DFT results

According to DFT (PBEsol), Co substituting for Mg in ilmenite-type MgGeO3 in R-3 (25% Co) has a net spin moment of the cell of 3 μB and a largest spin moment on one atom of 2.501 μB.
At the r2SCAN meta-GGA level, Co<sub>Ni</sub> in β-NiC<sub>2</sub>O<sub>4</sub> (1 in every 4 substituted) (remark: not the ground state) shows a net spin moment of the cell of 9 μB and a largest spin moment on one atom of 2.642 μB.
According to r2SCAN+D4, Bi<sub>S</sub> (site 3 of 3) in hexagonal Ga<sub>2</sub>S<sub>3</sub> (1 in every 18 substituted) has a net spin moment of the cell of 1 μB and a largest spin moment on one atom of 0.302 μB.
At the AM05 level, vanadium replacing silicon (site 1 of 3) in hexagonal ordered Si<sub>0.5</sub>Ge<sub>0.5</sub> in No. 186 (1 in every 18 substituted) (remark: doubtful: the moment doesn't fit the electron count, so bands are partly filled on this k-mesh) shows a net spin moment of the cell of 1.494 μB and a largest spin moment on one atom of 1.601 μB.
At the BLYP level, neutral I<sub>i</sub> in rhombohedral Sc<sub>7</sub>NiI<sub>12</sub> in No. 148 (supercell size: 40 atoms) shows a net spin moment of the cell of 1 μB and a largest spin moment on one atom of 0.434 μB.
At the r2SCAN+rVV10 level, Cr<sub>B</sub> in cubic AgBC<sub>4</sub>N<sub>4</sub> in No. 215 (1 in every 4 substituted) shows a net spin moment of the cell of 3 μB and a largest spin moment on one atom of 2.454 μB.
According to r2SCAN meta-GGA, neutral V<sub>F</sub> (next to 1 Li) in tetragonal Li<sub>2</sub>CaHfF<sub>8</sub> in No. 82 (supercell size: 24 atoms) has a net spin moment of the cell of 1 μB and a largest spin moment on one atom of 0.156 μB.
At the r2SCAN meta-GGA level, Ti<sub>Cr</sub> in tetragonal MnZnCr<sub>4</sub>S<sub>8</sub> in No. 119 (1 in every 8 substituted) shows a net spin moment of the cell of 12 μB and a largest spin moment on one atom of 4.211 μB.
According to r2SCAN+rVV10, Ni<sub>Ga</sub> (6-fold site) in β-Ga<sub>2</sub>O<sub>3</sub> (25% Ni-doped) has a net spin moment of the cell of 1 μB and a largest spin moment on one atom of 0.922 μB.
At the r2SCAN meta-GGA level, neutral V<sub>Mn</sub> in orthorhombic RbCuMnTe<sub>2</sub> in No. 44 (supercell size: 30 atoms) shows a net spin moment of the cell of 3 μB and a largest spin moment on one atom of 4.208 μB.
According to DFT-LDA, Au<sub>Pd</sub> in monoclinic PdSiS<sub>3</sub> in No. 12 (1 in every 6 substituted) (remark: doubtful) has a net spin moment of the cell of 0.204 μB and a largest spin moment on one atom of 0.057 μB.
According to PBEsol+SOC, a neutral Al vacancy (site 6 of 7) in GaAl7P4As4 in P1 (32-atom cell) (remark: doubtful: the moment doesn't fit the electron count, so bands are partly filled on this k-mesh) has a net spin moment of the cell of 1.184 μB, a largest spin moment on one atom of 0.178 μB and a largest orbital moment on one atom, in size of 0.004 μB.
At the mTASK level, P<sub>O</sub> (5-fold site) in monoclinic LaO<sub>2</sub> in No. 12 (1 in every 36 substituted) shows a net spin moment of the cell of 1 μB and a largest spin moment on one atom of 0.309 μB.
According to DFT (PBEsol), a neutral Cu vacancy in BaCu2GeS4 in P3121 (24-atom cell) (remark: doubtful) has a net spin moment of the cell of 0.225 μB and a largest spin moment on one atom of 0.036 μB.
At the DFT (PBEsol) level, Cu<sub>Ca</sub> in cubic Ca<sub>4</sub>Al<sub>6</sub>O<sub>13</sub> in No. 217 (1 in every 8 substituted) shows a net spin moment of the cell of 1 μB and a largest spin moment on one atom of 0.631 μB.
At the r2SCAN meta-GGA level, neutral I<sub>i</sub> in triclinic Y<sub>6</sub>RuI<sub>10</sub> in No. 2 (supercell size: 34 atoms) (remark: doubtful: the cell isn't fully relaxed) shows a net spin moment of the cell of 1 μB and a largest spin moment on one atom of 0.205 μB.
At the DFT (PBEsol) level, P<sub>C</sub> in triclinic RbCN<sub>4</sub>HO in No. 2 (1 in every 6 substituted) shows a net spin moment of the cell of 1 μB and a largest spin moment on one atom of 0.133 μB.
According to WC, neutral V<sub>La</sub> (site 1 of 2) in cubic La<sub>2</sub>O<sub>3</sub> in No. 206 (supercell size: 40 atoms) has a net spin moment of the cell of 3 μB and a largest spin moment on one atom of 0.514 μB.
At the r2SCAN+D3(BJ) level, Ta<sub>Ca</sub> (site 2 of 2) in two-layer pseudowollastonite (CaSiO<sub>3</sub>) in No. 15 (1 in every 6 substituted) shows a net spin moment of the cell of 3 μB and a largest spin moment on one atom of 1.478 μB.
At the MS1 level, neutral V<sub>O</sub> (site 3 of 4) in orthorhombic NaNpCO<sub>5</sub> in No. 31 (supercell size: 32 atoms) shows a net spin moment of the cell of 10 μB and a largest spin moment on one atom of 3.514 μB.
At the r2SCAN+D3(BJ) level, Cu substituting for Zn (site 4 of 5) in Mg3Zn5S5Se3 in Pm (1 in 10) (remark: doubtful: the moment doesn't fit the electron count, so bands are partly filled on this k-mesh) shows a net spin moment of the cell of 0.778 μB and a largest spin moment on one atom of 0.282 μB.
At the DFT (PBEsol) level, Br<sub>Te</sub> (next to 1 Bi and 5 Sb) in a sheet of BiSb<sub>3</sub>Se<sub>4</sub>Te<sub>2</sub> (1 in every 4 substituted) (remark: doubtful) shows a net spin moment of the cell of 0.311 μB and a largest spin moment on one atom of 0.026 μB.
According to r2SCAN meta-GGA, neutral H<sub>i</sub> in tetragonal LiCaN in No. 131 (supercell size: 24 atoms) (remark: doubtful) has a net spin moment of the cell of 0.111 μB and a largest spin moment on one atom of 0.003 μB.
According to r2SCAN meta-GGA, a neutral Br vacancy in CaInClBr2 in Cmcm (30-atom cell) has a net spin moment of the cell of 1 μB and a largest spin moment on one atom of 0.140 μB.